First-principles data

Within ωB97M-V/SMD//B3LYP-D4, the first transition state in the aqueous cleavage of the Si-Si bond of Si(SiH3)2(OH)-SiH3 (a cluster model of silicon) by HF (1 further explicit water, etchant at 1 mol/L, associative path; at this point: Si-F forms and H transfer) is found to have a Wiberg bond index of the Si–Si bond to the leaving group of 0.96, a net atomic charge of the silicon centre from intrinsic atomic orbitals of 0.53 e, an IAO atomic charge on the departing Si atom of 0.40 e and a WBI(Si–F, forming) of 0.16.
SiMe2(NMe2)2 adsorbed on bare Ta(110) (coverage 0.81 per nm², intact) was studied in r²SCAN+rVV10 (remark: at best metastable, as a reacted form is lower in r2SCAN+rVV10), where its adsorbate net charge from Bader analysis equals -0.19 e and its work function change upon adsorption equals -1.85 eV.
A Zn atom (bonded to 3 O; to 4 O without the defect; 1.76 Å from the defect) at an O vacancy (charge 0; the missing O was bonded to 1 In, 2 Ga and 1 Zn; nearest metals Ga at 1.7 Å, Ga at 1.7 Å, Zn at 1.8 Å, In at 2.7 Å and Ga at 3.2 Å) in amorphous phase of In-Ga-Zn-O with 1:3:6 cation stoichiometry was studied in LAK on r²SCAN geometries (remark: such values missed their lab check; a learned potential made the glass), where its QCC C_Q for Zn-67 equals 22.9 MHz.
Within r2SCAN meta-GGA, the Si vacancy at the C core of the basal 90° Shockley partial in SiC (P63mc) (4H polytype, Burgers vector 1/3⟨1-100⟩, line along ⟨11-20⟩, glide plane (0001), core structure: glide set, with the double-period reconstruction, one defect per 12.3 Å of line) (remark: not checked against measurements; a neighbour fills the vacancy at the core or in the bulk) is found to have a +2/+1 charge-state transition energy at the dislocation core, referenced to the bulk valence band edge of 0.84 eV, a +1/0 charge-state transition energy at the dislocation core, referenced to the bulk valence band edge of 0.98 eV, a 0/-1 charge-state transition energy at the dislocation core, referenced to the bulk valence band edge of 1.58 eV, a -1/-2 charge-state transition energy at the dislocation core, referenced to the bulk valence band edge of 2.13 eV, a charge transition level ε(+2/+1) in the bulk, relative to the VBM of 0.93 eV and a charge transition level ε(+1/-1) in the bulk, relative to the VBM of 1.42 eV.
Within r2SCAN meta-GGA, the 17 O atoms (those within 4 Å of the defect) at an O vacancy holding two H (charge 0; as two H on metals; the missing O was bonded to 2 Ga and 1 Zn; nearest metals Ga at 1.7 Å, Zn at 1.9 Å, Ga at 2.9 Å, Zn at 3.4 Å and Zn at 3.6 Å) in amorphous Ga-Zn-O with Ga:Zn = 1:5 (remark: not checked against measurements; a learned potential made the glass; includes a lasting rearrangement of the glass) is found to have an average initial-state O 1s core-level binding energy shift relative to the same atoms in the defect-free structure of -0.29 eV.
gaseous GaBr⁺ (doublet, cation of: gallium monobromide) was studied in ωB97X-D3(BJ), where its zero-point vibrational energy equals 0.019 eV and its harmonic wavenumber (ω$_e$) equals 301 cm^-1.
Within rev-vdW-DF2, the transition state for diffusion of N into the Si-terminated TaSi2(10-12) surface (1.0 N atoms/nm², between its most stable site on the surface and that up to 2.15 Å deep) is found to have a maximum host-atom displacement Δr$_{max}$ of 0.92 Å and an energy cost of distorting the host lattice of 1.06 eV.
Within rev-vdW-DF2, SiI$_3$ on the Si-terminated (111) surface of C54-phase TiSi$_2$ (remark: this method missed its lab check) is found to have a formation energy w.r.t. HI(g) + SiH$_4$(g) + H$_2$(g) of -3.43 eV.
Within r2SCAN meta-GGA, a Zn atom (bonded to 5 O at 1.92 to 2.25 Å) in amorphous phase of In-Ga-Zn-O with 4:2:3 cation stoichiometry (quenched sample no. 6, free of defects) (remark: such values missed their lab check; a learned potential made the glass) is found to have a QCC C_Q for Zn-67 of -16.7 MHz and a quadrupole asymmetry parameter η of 0.66.
An O atom (bonded to 1 In, 2 Ga and 1 Zn; 2.88 Å from the defect) at interstitial H (charge -1; as H on metal; nearest metals Zn at 1.6 Å, In at 2.1 Å, Ga at 2.3 Å, Ga at 2.9 Å and Ga at 3.0 Å) in InGaZnO$_4$ quenched into the amorphous state at 270 K ps⁻¹ was studied in LAK on r²SCAN geometries (remark: such values missed their lab check; a learned potential made the glass; usually not the lowest form at this charge), where its NQCC C_Q for ¹⁷O equals -3.00 MHz.
C11b WSi$_2$ with Ti substituted on Si sites at the (112)[1$\bar{1}$0] symmetric tilt grain boundary (most compressed Si substitutional site, solute coverage 1/0.82 nm⁻²) was studied in r2SCAN meta-GGA (remark: not checked against measurements), where its impurity segregation energy with respect to a substitutional lattice site in bulk WSi$_2$ (negative if bound) equals -0.18 eV.
Within r2SCAN meta-GGA, an O atom (bonded to 1 In, 1 Ga and 1 Zn; 2.71 Å from the defect) at an O vacancy holding two H (charge +2; as one H on metal and a hydroxyl; the missing O was bonded to 2 In, 1 Ga and 1 Zn; nearest metals Zn at 1.9 Å, In at 2.2 Å, Ga at 2.4 Å, In at 2.6 Å and Zn at 3.2 Å) in amorphous phase of In-Ga-Zn-O with 2:1:2 cation stoichiometry (remark: not checked against measurements; a learned potential made the glass; without the cell's charged background, about 0.2 eV higher per unit of positive charge; with the core hole its sign may differ) is found to have an O 1s binding energy shift without final-state effects, relative to the O average in the defect-free film of -0.15 eV and an O 1s binding energy shift in the initial-state approximation, relative to the same atom without the defect of 0.00 eV.
Within ωB97M-V/SMD//B3LYP-D4, the reaction of the silicon oxynitride model cluster Si(OSiH$_3$)$_3$-NHSiH$_3$ with aqueous HF$_2$⁻ to break the Si–N bond (microsolvated by 3 extra waters, 1 mol/L etchant, associative route) (remark: this method missed its lab check; ωB97M-V's Si-N barriers are far below those from measured etch rates) is found to have a gas-phase electronic energy term in the Gibbs free energy barrier ΔG‡ at 25 °C of -103.4 kJ mol⁻¹, a contribution of implicit solvation to the free energy of activation at 25 °C of 70.2 kJ mol⁻¹, a zero-point correction to the Gibbs free energy barrier at 25 °C of 15.4 kJ mol⁻¹, a thermal enthalpy contribution to ΔG‡ at 25 °C of -4.1 kJ mol⁻¹ and an entropic contribution (−TΔS‡) to the Gibbs free energy of activation at 25 °C of 67.1 kJ mol⁻¹.
Tetrakis(dimethylamido)hafnium adsorbed on a full inhibitor layer of HCOOH (bound by HCOOH + OH* → CHO2* + H2O; 4.1 per nm²), less one molecule per cell, on a-SiO$_2$ (4.1 OH/nm²) (supercell area of 1.45 nm²) was studied in r²SCAN+rVV10 (remark: one patch of a glass that a learned potential made; the slab has a lower form), where its shortest Hf–O distance between the molecule and an inhibitor (Hf in the molecule, O in the inhibitor) equals 2.47 Å, its precursor Hf height relative to the top of the undisturbed layer (highest heavy atom) equals 0.2 Å and its Bader net charge of the adsorbate equals 0.06 e.
Within ωB97M-V//ωB97X-D3(BJ), the gas-phase ion-pair formation e⁻ + SnMe3(acac) → SnMe3⁺ + acac⁻ + e⁻ (acac: acetylacetonato) (remark: not checked against measurements) is found to have a thermochemical reaction threshold ΔE(0 K) of 6.87 eV.
Within rev-vdW-DF2, subsurface interstitial B under the Ru/Si-terminated CsCl-type RuSi(110) surface (most stable subsurface site at depths of 2.15 to 4.3 Å, 1.4 B per nm²) is found to have a B vibrational frequency (lowest of three modes, frozen lattice) of 593 cm^-1, a vibrational wavenumber of B in the frozen host (intermediate mode of three) of 602 cm^-1 and a frozen-host frequency of the hardest of the three vibrational modes of the boron atom of 880 cm^-1.
a silicon dangling bond back-bonded to three silicon atoms near the interface of HfO$_2$ with Si(001) (0.7 Å into the Si from interface 2, the lower (001) face of Si against HfO2, total charge 0, reaction: Si• + H2 → Si-H + H) was studied in RPBE (remark: one path at one site in one model; the released atom ends up bonded, not free; the same calculation in HSE06 missed its lab check), where its initial-state energy on the reaction path, measured from the bare neutral dangling bond and isolated H$_2$ equals 0.30 eV, its apparent reaction barrier measured from the isolated neutral dangling bond and gaseous H$_2$ equals 1.26 eV, its E$_{FS}$ − E(DB⁰) − E(H$_2$, gas) equals 0.28 eV and its E(separated products) − E(separated reactants) equals 1.37 eV.
Within B2GP-PLYP-D3(BJ)//ωB97X-D3(BJ), the gas-phase dissociative ionization e⁻ + GaMe2(OSiMe3) → GaMe(OSiMe3)⁺ + CH3 + 2 e⁻ (remark: not checked against measurements) is found to have a thermochemical reaction threshold ΔE(0 K) of 9.38 eV.
rutile TiO$_2$ with 1 Ti replaced by La and 1 by V in a supercell of 8 formula units (lowest in energy of the arrangements tried, relaxed to σ$_{ij}$ = 0, P1 space group, indexed on the ideal rutile cell with a ≤ b) was studied in DFT-LDA (remark: not checked against measurements; the rutile cell is partly reconstructed; undoped rutile TiO2 comes out much too soft; includes local shifts around the defects), where its avg. Ti polar shift ∥ a equals 0.037 Å, its avg. Ti polar shift ∥ b equals 0.026 Å and its polar displacement parallel to c averaged over titanium sites equals 0.042 Å.
Within TASK on r²SCAN geometries, InGaZnO4 (R3m) with Sb on 4% of the Ga sites (4.9×10²⁰ cm⁻³) (crystal with Ga and Zn in separate layers, periodic array of neutral dopants, at the undoped r2SCAN lattice, no spin-orbit coupling) (remark: not checked against measurements) is found to have a computed in-gap impurity band centroid above the valence band edge of 1.96 eV, a computed bottom of the impurity band in the band gap, measured from the valence band maximum of 1.83 eV, a computed energy above the VBM of the top of the impurity band in the bandgap of 2.00 eV, an in-gap impurity band filling of 100 %, a Sb-projected weight of the in-gap impurity band of 32 % and a weight of the in-gap impurity band on the neighbors of Sb of 48 %.
the reaction Rh(CH2CHCHCH2)Cp(g) + 18 N2O(g) → Rh(s) + 9 CO2(g) + 11/2 H2(g) + 18 N2(g) was studied in ωB97M-V with measured sublimation enthalpies (remark: this method missed its lab check), where its ΔH_298K for the reaction equals -55.46 eV.
Within ωB97M-V//PBE0-D3(BJ), the gas-phase reaction P(NMe2)3 + H2O → P(NMe2)2(OH) + HNMe2 (remark: not checked against measurements) is found to have a heat of reaction at 298 K (ΔH, negative if exothermic) of -18.6 kJ mol⁻¹, a reaction Gibbs energy, Δ$_r$G, at T = 298 K and p = 1 bar of -27 kJ mol⁻¹, a reaction Gibbs energy, Δ$_r$G, at T = 500 K and p = 1 bar of -34 kJ mol⁻¹ and a reaction Gibbs energy, Δ$_r$G, at T = 700 K and p = 1 bar of -41 kJ mol⁻¹.
SiHOH(ads) → OH(ads) + SiH(ads) on Mo$_5$Si$_3$(110) with Si termination was studied in harmonic transition-state theory on RPBE//rev-vdW-DF2, where its 200 °C forward rate constant, log10(k/s⁻¹) equals 2.0, its 300 °C forward rate constant, log10(k/s⁻¹) equals 3.7, its 400 °C forward rate constant, log10(k/s⁻¹) equals 5.0 and its log10 of the reverse rate constant in s⁻¹ at 300 °C, per site at unit coverages equals 6.4.
Al (Fm$\bar{3}$m, No. 225) ([110] compression with full transverse and shear relaxation) was studied in RPBE (remark: not checked against measurements; in r2SCAN an instability sets in before the peak; the crystal gives way abruptly), where its ideal compressive strength (first maximum of the true stress) equals 92.8 GPa and its compressive strain (L$_0$ − L)/L$_0$ at the stress peak equals 24 %.
Within r²SCAN+rVV10, one Ne atom in hydrogenated amorphous silicon, with 10% H (modelled as H12Si108) (at one cell's bottleneck, in a ring of 8 Si atoms, centred 1.15 Å from the nearest atom of the undisturbed glass, closest contact Ne to H 2.02 Å) (remark: not checked against measurements; a learned potential made the glass; the top is approximate, as no saddle converged) is found to have an activation energy for permeation, from the gas phase to the top of the easiest path through the glass of 2.16 eV, a diffusion activation energy E$_D$ (maximum along the most favourable pathway through the glass, measured from the most stable site) of 2.30 eV and a zero-point energy correction to the permeation barrier of 0.04 eV.
Within r²SCAN with semicore states, an O atom (bonded to 1 In and 3 Zn at 1.89 to 2.15 Å) in amorphous phase of In-Ga-Zn-O with 3:1:2 cation stoichiometry (quenched sample no. 1, free of defects) (remark: such values missed their lab check; a learned potential made the glass) is found to have a NQCC C_Q for ¹⁷O of 0.44 MHz.
Within PBEsol + Boltzmann transport with a constant mean free path, LaIr$_3$Ge$_2$ (P6/mmm, No. 191) (structure optimized with r2SCAN) (remark: the same calculation in r2SCAN missed its lab check; so anisotropic that a polycrystal's value can lie far from the mean) is found to have a single-band carrier concentration at 295 K from the absolute value of the mean R$_H$ of 2.94 ×10²² cm⁻³ and a Hall mobility μ$_H$ at 295 K per nanometer of mean free path of 1.31 cm² V⁻¹ s⁻¹.
Within transition-state theory on rev-vdW-DF2//r²SCAN+rVV10, the reaction MoOF4 → MoOF3* + F* at a full inhibitor layer of bis(dimethylamino)dimethylsilane (bound by SiMe2(NMe2)2 → SiC4H12N* + C2H6N*; 1.1 per nm²) on bare (100) face of TiN (at a gas pressure of 10 Pa, in a 1.78 nm² simulation cell) (remark: not checked against measurements; its electronic state is in doubt; with estimated vibrations) is found to have an Arrhenius activation energy of the reaction from the adsorbed state at 400 °C of 1.30 eV, a log10 of the rate constant from the adsorbed state in s⁻¹ at 400 °C of 3.5, a lg(k$_{rev}$/s⁻¹), T = 400 °C of 5.8 and a log10 of the forward turnover frequency in s⁻¹ at 400 °C, neglecting the reverse reaction of 3.4.
Within optB88-vdW//rev-vdW-DF2, SiCl$_3$OCH$_3$ adsorbed on the (10$\bar{1}$2) facet of NbSi$_2$ with Si as the terminating layer (remark: the same calculation in rev-vdW-DF2 missed its lab check on binding energies) is found to have a harmonic ΔG$_{ads}$ at 200 °C, 10 Pa of 0.66 eV, a harmonic ΔG$_{ads}$ at 300 °C, 10 Pa of 0.92 eV and a harmonic ΔG$_{ads}$ at 400 °C, 10 Pa of 1.17 eV.
Within DFT (PBEsol), the P21/c monoclinic phase of Hf$_{0.5}$Zr$_{0.5}$O$_2$ with Ga dopants at 12.5% of cation sites and charge-neutralizing O vacancies at 3.12% of sites (σ = 0, single SQS configuration, Hf$_{14}$Zr$_{14}$Ga$_4$O$_{62}$) (remark: not checked against measurements) is found to have a relative energy with respect to the ferroelectric Pca2_1 phase of -50.5 meV per formula unit.
Within scalar-relativistic CCSD(T), an isolated pair of neutral Ge and I atoms (lowest electronic state found, relative to the separate atoms) (remark: not checked against measurements) is found to have an interatomic potential energy U(r) at r = 1.4 Å of 36.45 eV, an interatomic potential energy U(r) at r = 1.5 Å of 23.83 eV, an interatomic potential energy U(r) at r = 1.6 Å of 15.07 eV, an interatomic potential energy U(r) at r = 1.8 Å of 4.775 eV, an interatomic potential energy U(r) at r = 2 Å of -0.042 eV and an interatomic potential energy U(r) at r = 2.2 Å of -2.129 eV.
Within HSE06 on r²SCAN+rVV10 geometries, o-HfO$_2$ (Pbcn) (lattice-matched to the polar phase's (001) plane under -3% biaxial strain, in its own preferred orientation by energy) (remark: not checked against measurements) is found to have a computed E$_{gap}$ of 6.61 eV.